Calculations on the CdGeAs2(100)/MgSiAs2(001) interface, fit 3 with r2SCAN+rVV10 with HSE06 band edges (remark: not checked against measurements) yield a valence band lineup (CdGeAs2 measured from MgSiAs2) of 0.47 eV and a conduction band lineup (CdGeAs2 measured from MgSiAs2) of -0.83 eV.